formula	symmetry	functional	remark	result
Al1 Be1 La3 S7	P6_3, no. 173	DFT (r2SCAN)	-	single-crystal elastic constant C11 108 GPa; single-crystal elastic constant C12 35.9 GPa; single-crystal elastic constant C13 38.8 GPa; single-crystal elastic constant C33 83.4 GPa; single-crystal elastic constant C44 34.0 GPa
Sc6ZnP2Se3	C2/m	DFT (r2SCAN)	-	single-crystal elastic constant C44 76.7 GPa; single-crystal elastic constant C55 42.1 GPa; single-crystal elastic constant C66 36.2 GPa; single-crystal elastic constant C15 16.1 GPa; single-crystal elastic constant C25 -10.3 GPa; single-crystal elastic constant C35 -10.0 GPa
Au1 Pd2 Sr4	Cm, no. 8	DFT (r2SCAN)	-	single-crystal elastic constant C44 19.3 GPa; single-crystal elastic constant C55 12.9 GPa; single-crystal elastic constant C66 22.2 GPa; single-crystal elastic constant C15 0.3 GPa; single-crystal elastic constant C25 -0.8 GPa; single-crystal elastic constant C35 -4.4 GPa
CaPtGe3	I4mm	DFT (r2SCAN)	-	single-crystal elastic constant C11 121 GPa; single-crystal elastic constant C12 71.6 GPa; single-crystal elastic constant C13 78.6 GPa; single-crystal elastic constant C33 139 GPa; single-crystal elastic constant C44 31.7 GPa; single-crystal elastic constant C66 28.2 GPa
AsTeS3	P21/c	r2SCAN+rVV10	-	single-crystal elastic constant C46 0.6 GPa
Hf1 Sc2 Zr6	C2/m, no. 12	DFT (r2SCAN)	-	single-crystal elastic constant C44 36.8 GPa; single-crystal elastic constant C55 38.5 GPa; single-crystal elastic constant C66 43.3 GPa; single-crystal elastic constant C15 -8.3 GPa; single-crystal elastic constant C25 5.6 GPa; single-crystal elastic constant C35 0.8 GPa
Cu3Se2F2	P21/c	DFT (r2SCAN)	-	single-crystal elastic constant C46 -7.6 GPa
Ag1 F1 O3 S1	C2/m, no. 12	r2SCAN+rVV10	elastically unstable	single-crystal elastic constant C11 29.7 GPa; single-crystal elastic constant C12 23.4 GPa; single-crystal elastic constant C13 20.9 GPa; single-crystal elastic constant C22 42.0 GPa; single-crystal elastic constant C23 16.9 GPa; single-crystal elastic constant C33 40.1 GPa
CaSc5Pd6	Cmmm	DFT (r2SCAN)	-	single-crystal elastic constant C11 161 GPa; single-crystal elastic constant C12 76.7 GPa; single-crystal elastic constant C13 85.3 GPa; single-crystal elastic constant C22 150 GPa; single-crystal elastic constant C23 82.2 GPa; single-crystal elastic constant C33 145 GPa
Cu1 Zn3	Pmm2, no. 25	DFT (r2SCAN)	-	single-crystal elastic constant C11 169 GPa; single-crystal elastic constant C12 78.2 GPa; single-crystal elastic constant C13 81.7 GPa; single-crystal elastic constant C22 222 GPa; single-crystal elastic constant C23 76.8 GPa; single-crystal elastic constant C33 172 GPa
O13 P4 Y2	C222_1, no. 20	DFT (r2SCAN)	-	single-crystal elastic constant C44 29.8 GPa; single-crystal elastic constant C55 42.7 GPa; single-crystal elastic constant C66 17.2 GPa
Mg2 Sc3 Zr2	Cmmm, no. 65	DFT (r2SCAN)	-	single-crystal elastic constant C44 7.5 GPa; single-crystal elastic constant C55 38.4 GPa; single-crystal elastic constant C66 43.8 GPa